Simulation summary

formula & space group & method & atomic volume [Å3/atom] \\
\hline
rhombohedral TiPt7Ca8F48 & R-3 & r2SCAN0 & 14.9 \\